transition-state theory on r2SCAN+rVV10 (no better than guessing on published processes) run on clean Cu(111) vs. amorphous SiO2 with 4.1 OH/nm², initial uptake of isopropoxodimethylaluminium after the inhibitor bis(dimethylamino)dimethylsilane (100 Pa; a layer with a one-molecule gap in each cell wherever it stays), under 10 Pa of precursor (remark: this method missed its lab check on sticking probabilities; first steps on ideal surfaces, not a film's selectivity; one patch of a glass that a learned potential made; the reference surface relaxed to a lower form; the slab has a lower form; this approach missed its lab check on selectivity; uptake on Cu(111) may be too high; uptake on SiO2 may be too high) finished: log10 of the ratio of the uptake rate on Cu(111) to that on SiO2 at 150 °C = 0.1, log10 of the ratio of the uptake rate on Cu(111) to that on SiO2 at 250 °C = 0.3, log10 of the ratio of the uptake rate on Cu(111) to that on SiO2 at 350 °C = 0.7
HSE06 ΔSCF on r2SCAN geometries run on a-InGaZnO (In:Ga:Zn = 1:1:4), O atom (neighbours Zn at 2.02 Å (which has 5 O), Zn at 2.04 Å (4 O), In at 2.11 Å (4 O), Zn at 2.19 Å (6 O); 2.56 Å from the defect) at interstitial H (charge -1; as H on metal; nearest metals Zn at 1.7 Å, In at 1.8 Å, Zn at 2.6 Å, Ga at 3.2 Å and Zn at 3.2 Å) (remark: not checked against measurements; a learned potential made the glass; usually not the lowest form at this charge; without the cell's charged background, about 0.2 eV higher per unit of positive charge) finished: ΔEB(O 1s) with respect to the pristine-film O average = -1.09 eV
PBEsol run on NaHg (Cmcm), r2SCAN structure, axes c < a < b finished: ballistic-limit conductance per cross-sectional area, current crossing the (111) plane = 0.478 ×10¹⁵ S/m²
HSE06 run on 4H-SiC, interstitial B, 4H polytype, charge 0, spin 1/2, about Cs symmetry, nucleus: C with 1 B at 1.39 Å and 2 Si at 1.77 Å, with the most spin (remark: this charge is never the stable one) finished: ¹³C hyperfine tensor eigenvalue with the smallest absolute value = 16.5 MHz, principal ¹³C hyperfine coupling constant of intermediate magnitude = 17.4 MHz, ¹³C hyperfine tensor eigenvalue with the largest absolute value = 150 MHz, core-polarization contribution to the ¹³C isotropic hyperfine coupling constant = -51.2 MHz